DFT results

* triclinic Ga3 Ir1 N20 O56 (011) [P1, #1]: r²SCAN (remark: perhaps lowered by a distortion) specific surface energy 0.1 J m⁻²
* orthorhombic B2 Ru1 Sc1 [Pnma, #62]: r²SCAN atomic volume 11 A^3/atom
* o-Ni₄B₃, selenium at an interstitial site: r²SCAN Se-induced change in net cell magnetic moment (one atom added) 0.00 Bohr magnetons
* tetragonal Ag1 O1 Rb1 [I4/mmm, #139], neutral oxygen vacancy defect: r²SCAN total magnetic moment change ΔM upon vacancy formation 0.00 Bohr magnetons
* Pr3Si6N11 [P4bm], (110) surface: r²SCAN+rVV10 (remark: 4f levels left out) ionisation potential from a semi-local functional 3.60 eV, electron affinity Eea calculated with a semilocal XC functional 0.28 eV
* rhombohedral Bi2 Mg1 Mn1 O6 [R3, #146], metal: Al: r²SCAN+U onset voltage of reduction relative to aluminum 2.05 V, Q_red (first step, Al uptake) 68 mAh/g
* tetragonal Ag2 Cd1 Sn1 Te4 [I4̄, #82]: r²SCAN+rVV10 E_f -0.2 eV atom⁻¹
* triclinic Cu1 O8 Tb1 W2 [P1̄, #2]: r²SCAN (remark: 4f moments left out) net magnetic moment μ 0.0 μB per atom
* triclinic F48 Ni1 Ru8 Sr7 [P1, #1]: r²SCAN (remark: the magnetic order is undecided) net magnetic moment μ 0.2 μB per atom
* orthorhombic Co2 Cr1 Ti3 [Cmmm, #65]: r²SCAN Wulff shape elongation 1.01, equilibrium crystal shape (ECS) flatness 1.01, average surface energy of the equilibrium crystal shape 2.207 J m⁻², nanoparticle formation energy (size 5 nm) 0.019 eV atom⁻¹, sphericity Ψ of the equilibrium particle shape 0.94
* rhombohedral Ta1 W4 [R3̄m, #166]: r²SCAN K0 297 GPa
* tetragonal Ag1 Ga1 Hg2 Te4 [I4̄2m, #121]: r²SCAN density 6.84 g/cm^3, decomposition energy (negative if stable) 3 meV atom⁻¹, crystal binding energy relative to isolated atoms 2.23 eV atom⁻¹
* monoclinic Ca8 O16 Pb1 Zn7 (001) [Cm, #8]: r²SCAN specific surface energy 0.8 J m⁻²
* orthorhombic Al1 Co1 V1 [Cmcm, #63]: PBEsol K0 195 GPa
* cubic Cu1 Ge1 Li2 (110) [F4̄3m, #216]: r²SCAN+rVV10 E_vac − EF 4.0 eV
* tetragonal Ag4 Mg2 Sr1 [I4/mmm, #139]: r²SCAN+rVV10 Wulff shape elongation 1, equilibrium crystal shape (ECS) flatness 1.04, Wulff area ratio A_{hkl}/A_total for the dominant form 39 %, average surface energy of the equilibrium crystal shape 0.975 J m⁻², nanoparticle formation energy (size 5 nm) -0.051 eV atom⁻¹, sphericity Ψ of the equilibrium particle shape 0.97